Simulation summary

BEEF-vdW run on Sr2FeWO6 [Fm-3m], spins alternating (111) planes finished: calculated band gap Eg = 0.00 eV
r2SCAN+rVV10 run on C7H5Br2NO2 [P-1, No. 2], [001] axis strained uniaxially by -2% finished: harmonic mean of the directional hole effective masses = 2.627 m0, ΔE vs. the undeformed cell = 0.112 meV atom⁻¹, stress along the uniaxial loading direction (positive for tension) = -0.141 GPa
PET-OMat-S+D3(BJ) (machine-learned potential) run on ordered BaNa2SnSe0.5S2.5Te [Cm, No. 8] finished: lowest Γ-point phonon frequency excluding acoustic modes (imaginary reported as negative) = 33.24 cm⁻¹
rVV10 run on CoIr4Zn [P4/mmm] finished: lowest Γ-point phonon frequency excluding acoustic modes (imaginary reported as negative) = 58.94 cm⁻¹
PBEsol run on Nb6Au7 [R-3m, No. 166] finished: density of electronic states g(E) within roughly 0.4 eV on either side of the Fermi level = 1.017 states/eV per atom
MS-B86bl run on Nb3VAu2 [Pm, No. 6] finished: density of electronic states g(E) within roughly 0.4 eV on either side of the Fermi level = 0.703 states/eV per atom
r2SCAN run on RuNb3C2N2 [P3m1, No. 156], keeping the TaNb3C2N2 lattice finished: avg. NN distance rNN = 2.175 Å, average distance from the Ru site to its 6 nearest neighbors = 2.238 Å
PET-OMat-S+D3(BJ) (machine-learned potential) run on Ag3CuTl4Te8 [P-4, No. 81] finished: compression modulus = 39 GPa
vdW-DF3-opt2 run on C3H20N4O10 [Fmm2, No. 42], at 3 GPa finished: electron effective mass m* = 0.67 m0
LAK run on PtIr3Al4 [Im-3m, No. 229] finished: density of electronic states g(E) within roughly 0.2 eV on either side of the Fermi level = 0.486 states/eV per atom
r2SCAN run on LuNi3Si2 [P6/mmm], +1.5% biaxial strain in the (0001) plane, other dimensions held finished: avg. NN distance rNN = 2.438 Å, min. Lu–1NN distance = 2.976 Å, largest Lu–ligand distance in the first coordination shell = 3.140 Å
SevenNet-0 (machine-learned potential) run on LiNi2 [Fd-3m, No. 227] (remark: without LO-TO splitting) finished: top zone-centre optical mode = 368 cm⁻¹